Computed values

formula & symmetry & system & theory & remark & result \\
\hline
one S atom on free-standing graphene with a trivacancy & - & - & rev-vdW-DF2 on r²SCAN+rVV10 geometries & barely checked against measurements & binding energy (at its deepest site, against the free atom, positive if bound) 6.03 eV; energy relative to an adatom on the pristine sheet (at its deepest site) -5.19 eV \\
one Zr atom on free-standing pristine monolayer GaSe & - & - & rev-vdW-DF2 on r²SCAN+rVV10 geometries & the same calculation in r2SCAN+rVV10 missed its lab check; may not be converged; the atom pulls one of the sheet's from its place & binding energy (at its deepest site, against the free atom, positive if bound) 5.22 eV; energy relative to the free atom (at the transition state for passing through) -3.00 eV \\
Ru & P6$_{3}$/mmc & interstitial oxygen atom paired with a substitutional sulfur atom on the ruthenium site, pair at 2.11 Å in a cell of 96 lattice sites, no bridging host atoms, 3 Ru in the first shell of O & PBEsol on rescaled r²SCAN geometries & not checked against measurements; the interaction reaches far, so further shells and periodic images may matter & binding energy (positive if they attract) 1.326 eV \\
one Ta atom on free-standing monolayer 1H-MoS2 with two S vacancies, one in each face and as close as they can be, at 6% biaxial tension & - & - & RPBE on r²SCAN+rVV10 geometries & the same calculation in r2SCAN+rVV10 missed its lab check & binding energy (at its deepest site, against the free atom, positive if bound) 6.83 eV; energy relative to the free atom (at the transition state for passing through) -5.37 eV; energy relative to an adatom on the pristine sheet (at its deepest site) -1.64 eV; energy relative to an adatom on the pristine sheet (at the transition state for passing through) -0.18 eV \\
Ir & Fm-3m & defect pair of aluminum and off-center fluorine, each replacing one iridium atom,, supercell with 108 lattice sites & PBEsol on rescaled r²SCAN geometries & the same calculation in r2SCAN missed its lab check on indium's pairs in Cu and Ag; may include binding to the vacancy beside F & binding energy (of the most stable configuration found, positive if they attract) 0.883 eV \\
Cu & Fm-3m & substitutional Si-Ti pair (both on Cu sites), cell with 108 lattice sites, actual separation 2.63 Å, nominal site separation 2.53 Å, 4 mutual host neighbours & RPBE on rescaled r²SCAN geometries & the same calculation in r2SCAN missed its lab check on indium's pairs in Cu and Ag & binding energy (positive if they attract) 0.137 eV \\
cubic Rh & Fm$\bar{3}$m & pair of substitutional chlorine (replacing rhodium) and interstitial oxygen atoms, periodic simulation cell of 108 sites & r2SCAN meta-GGA & not checked against measurements; the interaction reaches far, so further shells and periodic images may matter & binding energy (of the most stable configuration found, positive if they attract) 0.983 eV \\
RuAl & Pm-3m & substitutional Cu-Cu pair on Ru sites, structure type: CsCl, supercell: 108 sites, pair distance: 3.08 Å, site-to-site distance: 2.98 Å, shared host neighbors: 4 & RPBE on rescaled r²SCAN geometries & not checked against measurements & binding energy (positive if they attract) 0.019 eV \\
Co & Fm-3m & interstitial H paired with interstitial O, supercell of 108 sites, pair distance 3.56 Å, 1 shared host neighbour, H with 6 and O with 6 neighbouring Co & r2SCAN meta-GGA & not checked against measurements; r2SCAN overstates cobalt's moment & binding energy (positive if they attract) -0.057 eV \\
Mo & Im-3m & interstitial C paired with interstitial O, supercell of 108 sites, pair distance 3.81 Å, 1 shared host neighbour, C with 6 and O with 4 neighbouring Mo & RPBE on rescaled r²SCAN geometries & not checked against measurements; the interaction reaches far, so further shells and periodic images may matter & binding energy (positive if they attract) 0.341 eV \\
one vanadium atom on an unsupported 1H-WSe$_{2}$ monolayer with two neighbouring columns of selenium removed & - & - & r²SCAN+rVV10 & this method missed its lab check & binding energy (at its deepest site, against the free atom, positive if bound) 4.28 eV; energy relative to the free atom (at the transition state for passing through) -3.21 eV; energy relative to bulk V (at its deepest site) 0.63 eV; energy relative to bulk V (at the transition state for passing through) 1.71 eV; energy relative to an adatom on the pristine sheet (at its deepest site) -2.74 eV; energy relative to an adatom on the pristine sheet (at the transition state for passing through) -1.66 eV \\
individual Hf atom on a free-standing 1H-MoSe$_{2}$ monolayer in which O occupies one Se site of the upper Se plane & - & - & RPBE on r²SCAN+rVV10 geometries & the same calculation in r2SCAN+rVV10 missed its lab check; at its deepest site the atom has taken the place of one Mo, which it pushed off; a lower state that displaces an atom of the sheet isn't counted & binding energy (at its deepest site, against the free atom, positive if bound) 3.74 eV; energy relative to an adatom on the pristine sheet (at its deepest site) -2.27 eV \\
one Re atom on free-standing monolayer 1H-WS2 with two neighbouring S vacancies in the upper face & - & - & RPBE on r²SCAN+rVV10 geometries & the same calculation in r2SCAN+rVV10 missed its lab check & binding energy (at its deepest site, against the free atom, positive if bound) 3.79 eV; energy relative to the free atom (at the transition state for passing through) 0.02 eV; energy relative to an adatom on the pristine sheet (at its deepest site) -3.35 eV; energy relative to an adatom on the pristine sheet (at the transition state for passing through) 0.46 eV \\
one Cl atom on free-standing graphene with a six-atom hole (one ring) & - & - & r²SCAN+rVV10 & barely checked against measurements; a lower site may be missing & binding energy (at its deepest site, against the free atom, positive if bound) 4.08 eV; energy relative to ½ Cl2 (at its deepest site) -2.79 eV; energy relative to an adatom on the pristine sheet (at its deepest site) -3.20 eV \\
one fluorine atom on suspended defect-free monolayer 1H-MoS$_{2}$ & - & - & r²SCAN+rVV10 & barely checked against measurements & binding energy (at its deepest site, against the free atom, positive if bound) 1.38 eV; energy relative to ½ F2 (at its deepest site) -0.54 eV \\
Al & Fm-3m & substitutional Ru-Ru pair on Al sites, supercell with 108 lattice sites & PBEsol on rescaled r²SCAN geometries & the same calculation in r2SCAN missed its lab check on indium's pairs in Cu and Ag; the interaction reaches far, so further shells and periodic images may matter; may not be converged with the k-mesh & binding energy (of the most stable configuration found, positive if they attract) 0.084 eV \\
one Sr atom on suspended single-layer 1H-MoSe$_{2}$ with a vacancy cluster of one Mo plus its six nearest-neighbour Se atoms & - & - & r²SCAN+rVV10 & this method missed its lab check; the empty opening is metastable & binding energy (at its deepest site, against the free atom, positive if bound) 5.62 eV; energy relative to the free atom (at the transition state for passing through) -5.08 eV; energy relative to bulk Sr (at its deepest site) -3.64 eV; energy relative to bulk Sr (at the transition state for passing through) -3.10 eV; energy relative to an adatom on the pristine sheet (at its deepest site) -4.16 eV; energy relative to an adatom on the pristine sheet (at the transition state for passing through) -3.62 eV \\
individual Sc atom on a free-standing 1H-MoSe$_{2}$ monolayer in which O occupies one Se site of the upper Se plane & - & - & HSE06+rVV10 on r²SCAN+rVV10 geometries & the same calculation in r2SCAN+rVV10 missed its lab check & binding energy (at its deepest site, against the free atom, positive if bound) 3.73 eV; energy relative to the free atom (at the transition state for passing through) -0.90 eV; energy relative to an adatom on the pristine sheet (at its deepest site) -2.12 eV; energy relative to an adatom on the pristine sheet (at the transition state for passing through) 0.71 eV \\
single Re atom on freestanding 1H-MoSe$_{2}$ monolayer with an Se divacancy formed by removing the top and bottom Se atoms of one column & - & - & rev-vdW-DF2 on r²SCAN+rVV10 geometries & the same calculation in r2SCAN+rVV10 missed its lab check & binding energy (at its deepest site, against the free atom, positive if bound) 5.17 eV; energy relative to the free atom (at the transition state for passing through) -3.92 eV; energy relative to an adatom on the pristine sheet (at its deepest site) -3.77 eV; energy relative to an adatom on the pristine sheet (at the transition state for passing through) -2.52 eV \\
one Ta atom on free-standing pristine monolayer 1H-WSe2, at 6% biaxial tension & - & - & HSE06+rVV10 on r²SCAN+rVV10 geometries & the same calculation in r2SCAN+rVV10 missed its lab check & binding energy (at its deepest site, against the free atom, positive if bound) 7.81 eV; energy relative to the free atom (at the transition state for passing through) -2.34 eV \\
one Pb atom on free-standing monolayer 1H-MoS2 with a 21.8° tilt boundary of pentagons and heptagons, with Mo-Mo bonds & - & - & rev-vdW-DF2 on r²SCAN+rVV10 geometries & the same calculation in r2SCAN+rVV10 missed its lab check & binding energy (at its deepest site, against the free atom, positive if bound) 3.35 eV; energy relative to the free atom (at the transition state for passing through) 1.09 eV; energy relative to an adatom on the pristine sheet (at its deepest site) -2.19 eV; energy relative to an adatom on the pristine sheet (at the transition state for passing through) 2.26 eV \\
lone strontium adatom on suspended monolayer 1H-MoTe$_{2}$ with a molybdenum monovacancy & - & - & r²SCAN+rVV10 & this method missed its lab check & binding energy (at its deepest site, against the free atom, positive if bound) 4.29 eV; energy relative to the free atom (at the transition state for passing through) -1.96 eV; energy relative to bulk Sr (at its deepest site) -2.31 eV; energy relative to bulk Sr (at the transition state for passing through) 0.02 eV; energy relative to an adatom on the pristine sheet (at its deepest site) -2.86 eV; energy relative to an adatom on the pristine sheet (at the transition state for passing through) -0.54 eV \\
one Sc atom on free-standing monolayer 1H-WSe2 with O in place of one Se of the upper face & - & - & rev-vdW-DF2 on r²SCAN+rVV10 geometries & the same calculation in r2SCAN+rVV10 missed its lab check & binding energy (at its deepest site, against the free atom, positive if bound) 2.99 eV; energy relative to the free atom (at the transition state for passing through) 0.09 eV; energy relative to an adatom on the pristine sheet (at its deepest site) -1.50 eV; energy relative to an adatom on the pristine sheet (at the transition state for passing through) 1.58 eV \\
one yttrium atom on an unsupported 1H-MoSe$_{2}$ monolayer with two neighbouring columns of selenium removed & - & - & r²SCAN+rVV10 & this method missed its lab check & binding energy (at its deepest site, against the free atom, positive if bound) 6.30 eV; energy relative to bulk Y (at its deepest site) -1.96 eV; energy relative to an adatom on the pristine sheet (at its deepest site) -4.14 eV \\
one N atom on free-standing graphene with a Stone-Wales defect & - & - & HSE06-D3(BJ) on r²SCAN+rVV10 geometries & barely checked against measurements & binding energy (at its deepest site, against the free atom, positive if bound) 3.49 eV \\
single Cs atom on freestanding 1H-MoTe$_{2}$ monolayer with an Te divacancy formed by removing the top and bottom Te atoms of one column & - & - & HSE06+rVV10 on r²SCAN+rVV10 geometries & the same calculation in r2SCAN+rVV10 missed its lab check & binding energy (at its deepest site, against the free atom, positive if bound) 2.91 eV; energy relative to the free atom (at the transition state for passing through) -1.77 eV; energy relative to an adatom on the pristine sheet (at its deepest site) -1.12 eV; energy relative to an adatom on the pristine sheet (at the transition state for passing through) 0.02 eV \\
CuAl$_{2}$ & I4/mcm & Ru_Cu + O_i defect complex, θ-phase supercell with 96 lattice sites & r2SCAN meta-GGA & not checked against measurements & binding energy (of the most stable configuration found, positive if they attract) 0.124 eV \\
one fluorine atom on free-standing monolayer hexagonal BN with a B monovacancy whose 3 surrounding atoms are replaced by O & - & - & rev-vdW-DF2 on r²SCAN+rVV10 geometries & barely checked against measurements & binding energy (at its deepest site, against the free atom, positive if bound) 2.16 eV; energy relative to ½ F2 (at its deepest site) -0.98 eV; energy relative to an adatom on the pristine sheet (at its deepest site) -0.08 eV \\
one Na atom on free-standing monolayer 1H-MoS2 with two S vacancies, one in each face and as close as they can be, at 4% biaxial tension & - & - & RPBE on r²SCAN+rVV10 geometries & the same calculation in r2SCAN+rVV10 missed its lab check & binding energy (at its deepest site, against the free atom, positive if bound) 2.12 eV; energy relative to an adatom on the pristine sheet (at its deepest site) -0.64 eV \\
1H-MoTe$_{2}$ monolayer, free-standing, with one top-side Te point vacancy and one Zn atom & - & - & RPBE on r²SCAN+rVV10 geometries & the same calculation in r2SCAN+rVV10 missed its lab check & binding energy (at its deepest site, against the free atom, positive if bound) 0.74 eV; energy relative to the free atom (at the transition state for passing through) 2.00 eV; energy relative to an adatom on the pristine sheet (at its deepest site) -0.87 eV; energy relative to an adatom on the pristine sheet (at the transition state for passing through) 1.87 eV \\
lone manganese (Mn) atom on free-standing pristine monolayer 1H-WSe$_{2}$, lattice stretched 4% in both in-plane directions & - & - & rev-vdW-DF2 on r²SCAN+rVV10 geometries & the same calculation in r2SCAN+rVV10 missed its lab check & binding energy (at its deepest site, against the free atom, positive if bound) 1.81 eV; energy relative to the free atom (at the transition state for passing through) -0.19 eV \\